Simulation summary

amorphous SiO2 with 4.1 OH per nm², reaction PH2(tBu) → C4H10P* + H* (by P-H scission, with the H going to the surface's O, opening one of the surface's Si-O bonds; PH2(tBu) = (tert-butyl)phosphine), 1.45 nm² cell by ωB97M-V//r²SCAN+rVV10 (remark: not checked against measurements; one patch of a glass that a learned potential made; the slab has a lower form) → reaction energy before product desorption, relative to the separated reactants 0.50 eV
clean (111) face of CoSi$_2$ exposing a Si-Co-Si triple layer, reaction SiMe3(NMe2) → C5H14NSi* + H* (by C-H scission; SiMe3(NMe2) = (dimethylamino)trimethylsilane), A = 1.10 nm² per cell by rev-vdW-DF2//r²SCAN+rVV10 (remark: not checked against measurements) → reaction energy before product desorption, relative to the separated reactants -0.80 eV
Al(CH$_3$)ClI(a) → AlClI(a) + CH$_3$(a), θ-CuAl$_2$(001), Al termination by r²SCAN+rVV10//rev-vdW-DF2 (remark: this method puts whole depositions too far uphill) → ΔE$_r$ (each adsorbed species calculated separately) 0.22 eV
the reaction C2H5* → C2H4* + H* on Rh(111) by optB88-vdW//rev-vdW-DF2 (remark: not checked against measurements) → ΔE$_r$ (each adsorbed species calculated separately) -0.28 eV
TaNI$_4$* → TaI$_4$* + N* on ε-TaN(10$\bar{1}$1) (N-terminated) by optB88-vdW//rev-vdW-DF2 (remark: this method puts whole depositions too far uphill) → ΔE$_r$ (each adsorbed species calculated separately) 0.69 eV
dissociation of adsorbed NCCN into 2 adsorbed CN on Ru(0001) by optB88-vdW//rev-vdW-DF2 (remark: not checked against measurements) → ΔE$_r$ (each adsorbed species calculated separately) -1.12 eV
the reaction CH2C(CH)O* → CH2CCH* + O* on Si-terminated NiSi2(111) by optB88-vdW//rev-vdW-DF2 (remark: not checked against measurements) → ΔE$_r$ (each adsorbed species calculated separately) 0.34 eV
the reaction NH3* + F* → NH2* + HF* on Si-terminated TaSi2(10-12) by rev-vdW-DF2 (remark: not checked against measurements) → ΔE$_r$ (each adsorbed species calculated separately) 0.64 eV
elementary step SiBr$_3$Cl* + * → SiBr$_2$Cl* + Br* on tetragonal WSi$_2$(112) with Si termination by optB88-vdW//rev-vdW-DF2 (remark: not checked against measurements) → ΔE$_r$ (each adsorbed species calculated separately) -1.64 eV
OH-terminated amorphous Ta$_2$O$_5$ (4.7 OH nm⁻²), reaction O-H* + Ru(PhEt)(Et-chd) → O-Ru(Et-chd)(PhEt·H)* (Ru(PhEt)(Et-chd) = (1-ethyl-1,4-cyclohexadiene)(ethylbenzene)ruthenium), A = 1.27 nm² per cell by r²SCAN+rVV10 (remark: not checked against measurements; one patch of a glass that a learned potential made; the path runs on past a lower product; the slab has a lower form) → reaction energy before product desorption, relative to the separated reactants -0.95 eV
hydroxylated monoclinic ZrO$_2$($\bar{1}$11) facet bearing 4.5 bridging OH groups per square nanometer, reaction [C4H9S]* + HfCl4 → Cl* + [C4H9S]HfCl3 at a full inhibitor layer of butanethiol (bound by BuSH + OH* → C4H9S* + H2O; 3.0 per nm²), less one molecule per cell,, A = 1.33 nm² per cell by ωB97M-V//r²SCAN+rVV10 (remark: not checked against measurements) → reaction energy including product desorption, relative to the separated reactants 0.62 eV
conversion of adsorbed AlH(CH$_3$)$_2$ and adsorbed RhF$_6$ into adsorbed AlH(CH$_3$)$_2$F and adsorbed RhF$_5$ on Al/Rh-terminated RhAl(110) by rev-vdW-DF2 (remark: this method puts whole depositions too far uphill; a bond is so stretched that an adsorbate may be little more than its pieces; a pose with a barely broken bond is lower) → ΔE$_r$ (each adsorbed species calculated separately) -3.76 eV